Computed values

monoclinic SrCa3GeSi [No. 11] by hybrid DFT (HSE06) => computed band gap 0.81 eV
orthorhombic lutetium oxyhydroxide [No. 31] by DFT (r2SCAN) => volume 10.9 Å³/atom
triclinic Mn8PdSi15O40 [No. 2] by r2SCAN+U => volume 9.9 Å³/atom
Re3Pt4 [P63/m], (12-30) surface by DFT (r2SCAN) => surface energy 2.39 J/m2